| Compound | Space group | Theory | Result |
|---|---|---|---|
| Na2S2O5 | P21/c, monoclinic | DFT-r2SCAN | shortest S–O distance 1.47 angstrom; shortest Na–O distance 2.29 angstrom |
| MnFeSi | Pnma, orthorhombic | DFT-r2SCAN | shortest Fe–Si distance 2.30 angstrom; shortest Mn–Si distance 2.48 angstrom |
| Y2GaTe | Cmcm, orthorhombic | r²SCAN+rVV10 | minimum Ga–Ga interatomic distance 2.69 angstrom; shortest Y–Ga distance 3.00 angstrom; shortest Y–Te distance 3.08 angstrom |
| Mg8Pt2Zn | Immm | DFT-r2SCAN | minimum Mg–Mg interatomic distance 2.75 angstrom; shortest Mg–Pt distance 2.75 angstrom; shortest Mg–Zn distance 2.90 angstrom |
| InSb3 | P4/nmm, tetragonal | r²SCAN+rVV10 | minimum Sb–Sb interatomic distance 2.83 angstrom; shortest In–Sb distance 2.93 angstrom |
| LaNbPO | P4/nmm | DFT-r2SCAN | shortest La–O distance 2.37 angstrom; shortest Nb–P distance 2.57 angstrom |
| Ag3TiS4 | I-42m | DFT-r2SCAN | shortest Ti–S distance 2.27 angstrom; shortest Ag–S distance 2.52 angstrom |
| SrPuO2(SeO3)2 | P-1, triclinic | r²SCAN+U | shortest Se–O distance 1.67 angstrom; shortest Pu–O distance 1.74 angstrom; shortest Sr–O distance 2.45 angstrom |